GaRhCoTa (space group F$\bar{4}$3m) by r2SCAN -> n(Ta 5d) per atom summed over filled states 3.9, DOS-weighted average of E − E$_{F}$ over occupied Ta 5d states -3.38 eV, n(Co 3d) per atom summed over filled states 7.8, DOS-weighted average of E − E$_{F}$ over occupied Co 3d states -2.66 eV, n(Rh 4d) per atom summed over filled states 8.2, DOS-weighted average of E − E$_{F}$ over occupied Rh 4d states -3.74 eV
TlUWO6 (space group Imma) by r2SCAN+U -> n(U 5f) per atom summed over filled states 2.5, centre of gravity of the occupied U 5f states with respect to the top of the valence band -1.52 eV, n(W 5d) per atom summed over filled states 2.9, centre of gravity of the occupied W 5d states with respect to the top of the valence band -5.08 eV, n(O 2p) per atom summed over filled states 4.7, centre of gravity of the occupied O 2p states with respect to the top of the valence band -3.10 eV